{"compound": "tetragonal Mg2TlRbF6", "space_group": "P4/mmm", "method": "PBEsol", "density [g/cm³]": 5.607, "mean distance to the nearest neighbour [Å]": 2.198, "lattice constant a [Å]": 4.061, "lattice constant c [Å]": 8.125, "mean distance from the Tl site to its 12 nearest neighbours [Å]": 2.880}
{"compound": "Nb3Rh", "space_group": "Pm-3n", "system": "+0.8% biaxial strain in the (001) plane", "method": "PBEsol", "density [g/cm³]": 9.418, "mean distance to the nearest neighbour [Å]": 2.633, "shortest distance from Nb to its first shell of neighbours [Å]": 2.541, "longest distance from Nb to its first shell of neighbours [Å]": 3.145, "strain normal to the (001) plane [%]": -0.451}
{"compound": "tetragonal antimony", "space_group": "P4/mmm", "method": "r2SCAN", "density [g/cm³]": 6.873, "mean distance to the nearest neighbour [Å]": 3.069, "lattice constant a [Å]": 3.096, "lattice constant c [Å]": 3.069, "shortest distance from Sb to another atom [Å]": 3.069, "experiment": "Sb (grey, R-3m): density 6.68 g/cm³ (293 K)"}
{"compound": "monoclinic PtNbS4", "space_group": "P2/m", "method": "PBE+D3(BJ)", "density [g/cm³]": 6.108, "mean distance to the nearest neighbour [Å]": 2.425, "lattice constant a [Å]": 5.429, "lattice constant b [Å]": 3.498, "lattice constant c [Å]": 5.960, "β of the conventional cell [°]": 90.85}
{"compound": "tetragonal Zr2SrCaO6", "space_group": "P4/mmm", "method": "PBEsol", "density [g/cm³]": 4.831, "mean distance to the nearest neighbour [Å]": 2.228, "lattice constant a [Å]": 5.823, "lattice constant c [Å]": 4.117, "mean distance from the Zr site to its 6 nearest neighbours [Å]": 2.059}
{"compound": "monoclinic AuLiNa6S4", "space_group": "C2/m", "method": "PBEsol", "density [g/cm³]": 2.859, "mean distance to the nearest neighbour [Å]": 2.534, "lattice constant a [Å]": 13.79, "lattice constant b [Å]": 6.891, "lattice constant c [Å]": 6.359, "β of the conventional cell [°]": 115.4}
{"compound": "tetragonal HfPt", "space_group": "P4/mmm", "method": "PBEsol", "density [g/cm³]": 17.62, "mean distance to the nearest neighbour [Å]": 2.860, "lattice constant a [Å]": 3.491, "lattice constant c [Å]": 2.889, "mean distance from the Hf site to its 10 nearest neighbours [Å]": 2.866}
{"compound": "cubic nickel germanate", "space_group": "Fd-3m", "system": "(001) biaxial strain, ε = -0.75%", "method": "r2SCAN", "density [g/cm³]": 6.108, "mean distance to the nearest neighbour [Å]": 1.857, "shortest distance from Ge to its first shell of neighbours [Å]": 1.782, "longest distance from Ge to its first shell of neighbours [Å]": 1.782, "strain normal to the (001) plane [%]": 0.736}